| formula | symmetry | system | theory | result |
|---|---|---|---|---|
| monoclinic VHgAgO4 | C2/c | gap: HSE06, wavelength: 352, thickness: 500 | r2SCAN | calculated Kane energy of the transition across the least direct gap 0.01 eV |
| rhombohedral TlNi2GeVO7 | R-3 | - | r2SCAN+U | largest atomic moment 1.71 μB; magnetisation 0.00 T; lead of parallel spins over the best other order -4 meV per magnetic atom |
| monoclinic CuRb17C18O18N18(001) | C2 | - | r2SCAN | surface energy 0.24 J/m² |
| orthorhombic Sc2Ba2O5(010) | Pbam | - | r2SCAN | surface energy 0.78 J/m² |
| monoclinic ZnCu2SiSeS3 | Cm | - | HSE06 | calculated band gap 2.28 eV |
| orthorhombic SnAlCaN3 | Pmc21 | - | HSE06 | calculated least direct gap 2.60 eV; density 4.49 g/cm³ |
| trigonal Hf6BaRbN9 | P312 | - | r2SCAN | volume 14.9 Å³ per atom |
| monoclinic W3Te2Se4 | Cm | - | HSE06 | calculated band gap 1.50 eV |